r²SCAN predicts that a neutral missing Hf atom (V$_{Hf}$) in ordered SrHf$_{0.75}$Ti$_{0.25}$O$_3$ in P$\bar{1}$, no. 2 (under hafnium-rich conditions) has a defect formation energy of 15.32 eV.
r²SCAN+rVV10, for its lowest face predicts that AgIn$_2$SbTe$_2$ in I$\bar{4}$m2, no. 119 has a surface energy of 0.30 J/m² and an ionisation energy of the face of 5.06 eV.